Computed values

When a Ga atom (neighbours O at 1.82, 1.83, 1.84 and 2.10 Å; nearest metal Ga at 2.83 Å; 2.32 Å from the defect) at an O vacancy (charge +1; the missing O was bonded to 3 Ga; nearest metals Ga at 1.9 Å, Ga at 2.3 Å, Zn at 2.8 Å, Ga at 3.0 Å and Zn at 3.4 Å) in amorphous Ga-Zn mixed oxide with a molar Ga-to-Zn ratio of 1:1 is calculated with HSE06 on r²SCAN geometries (remark: a learned potential made the glass; this form is never the stable one in HSE06), the site-projected s spin magnetisation (PAW sphere) is 0.003 electrons, the p-orbital spin population in the atom's PAW sphere is 0.004 electrons and the d-projected spin population within the atomic PAW sphere is 0.003 electrons.
We ran DFT-r2SCAN on an In atom (neighbours O at 2.06, 2.09, 2.09 and 2.10 Å; nearest metal Ga at 3.18 Å; 2.3 Å from the defect) at an O vacancy (charge +1; the missing O was bonded to 4 In; nearest metals In at 2.0 Å, In at 2.3 Å, In at 2.6 Å, In at 3.4 Å and In at 3.9 Å) in amorphous In-Ga mixed oxide with a molar In-to-Ga ratio of 3:1 (remark: a learned potential made the glass; it may ionize in a larger cell; this form is never the stable one in HSE06) and found that its site-projected s spin magnetisation (PAW sphere) is 0.019 electrons, its p-orbital spin population in the atom's PAW sphere is 0.013 electrons and its d-projected spin population within the atomic PAW sphere is 0.006 electrons.
When an In atom (neighbours O at 2.07, 2.08, 2.12, 2.17 and 2.22 Å; nearest metal Ga at 2.84 Å; 5.06 Å from the defect) at an O vacancy (charge +1; the missing O was bonded to 1 In and 2 Ga; nearest metals In at 1.7 Å, Ga at 1.8 Å, Ga at 2.3 Å, Ga at 3.2 Å and Ga at 3.6 Å) in low-density non-crystalline InGaZnO4 (mass density 4.75 g/cm³) is calculated with DFT-r2SCAN (remark: a learned potential made the glass; this form is never the stable one in HSE06), the site-projected s spin magnetisation (PAW sphere) is 0.010 electrons, the p-orbital spin population in the atom's PAW sphere is 0.005 electrons and the d-projected spin population within the atomic PAW sphere is 0.001 electrons.
When an In atom (neighbours O at 2.06, 2.07, 2.08, 2.13 and 2.50 Å; nearest metal Ga at 3.11 Å; 2.34 Å from the defect) at an O vacancy (charge +1; the missing O was bonded to 3 In and 1 Zn; nearest metals In at 2.0 Å, Zn at 2.1 Å, In at 2.3 Å, In at 2.3 Å and In at 3.7 Å) in amorphous In-Ga-Zn-O (In:Ga:Zn = 2:1:1) is calculated with HSE06 on r²SCAN geometries (remark: a learned potential made the glass; it may ionize in a larger cell; this form is never the stable one in HSE06), the site-projected s spin magnetisation (PAW sphere) is 0.011 electrons, the p-orbital spin population in the atom's PAW sphere is 0.007 electrons and the d-projected spin population within the atomic PAW sphere is 0.003 electrons.
When an In atom (neighbours O at 2.06, 2.07, 2.10 and 2.13 Å; nearest metal Ga at 3.27 Å; 4.16 Å from the defect) at an O vacancy (charge +1; the missing O was bonded to 1 In, 1 Ga and 1 Zn; nearest metals In at 2.0 Å, Ga at 2.1 Å, Zn at 2.2 Å, Ga at 3.3 Å and Ga at 3.7 Å) in amorphous In-Ga-Zn-O (In:Ga:Zn = 1:4:1) is calculated with HSE06 on r²SCAN geometries (remark: a learned potential made the glass; this form is never the stable one in HSE06), the site-projected s spin magnetisation (PAW sphere) is 0.001 electrons, the p-orbital spin population in the atom's PAW sphere is 0.000 electrons and the d-projected spin population within the atomic PAW sphere is 0.000 electrons.
We ran HSE06 on r²SCAN geometries on a Zn atom (neighbours O at 1.89, 1.98, 2.03 and 2.06 Å; H at 1.98 Å; nearest metal Zn at 2.95 Å; 1.98 Å from the defect) at interstitial H (charge 0; as H on metal; nearest metals Zn at 1.8 Å, Zn at 2.0 Å, In at 2.3 Å, In at 3.0 Å and Zn at 3.1 Å) in amorphous In-Zn oxide (In:Zn = 1:3) (remark: a learned potential made the glass; the structure isn't a minimum in HSE06; this form is never the stable one in HSE06) and found that its site-projected s spin magnetisation (PAW sphere) is -0.008 electrons, its p-orbital spin population in the atom's PAW sphere is 0.000 electrons and its d-projected spin population within the atomic PAW sphere is 0.025 electrons.
When a Zn atom (neighbours O at 1.94, 1.97 and 2.07 Å; H at 1.67 Å; nearest metal Zn at 2.65 Å; 1.67 Å from the defect) at interstitial H (charge 0; as H on metal; nearest metals Zn at 1.7 Å, Zn at 1.7 Å, In at 3.0 Å, Ga at 3.3 Å and Zn at 3.7 Å) in amorphous In-Ga-Zn-O (In:Ga:Zn = 5:1:6) is calculated with DFT-r2SCAN (remark: a learned potential made the glass; the structure isn't a minimum in HSE06; this form is never the stable one in HSE06), the site-projected s spin magnetisation (PAW sphere) is 0.002 electrons, the p-orbital spin population in the atom's PAW sphere is 0.020 electrons and the d-projected spin population within the atomic PAW sphere is 0.054 electrons.
We ran DFT-r2SCAN on a Ga atom (neighbours O at 1.81, 1.82 and 1.83 Å; nearest metal Ga at 2.71 Å; 1.75 Å from the defect) at an O vacancy (charge +1; the missing O was bonded to 1 In and 2 Ga; nearest metals Ga at 1.7 Å, Ga at 1.7 Å, In at 2.6 Å, In at 3.6 Å and In at 3.9 Å) in amorphous In-Ga mixed oxide with a molar In-to-Ga ratio of 1:1 (remark: a learned potential made the glass; this form is never the stable one in HSE06) and found that its site-projected s spin magnetisation (PAW sphere) is 0.032 electrons, its p-orbital spin population in the atom's PAW sphere is 0.071 electrons and its d-projected spin population within the atomic PAW sphere is 0.017 electrons.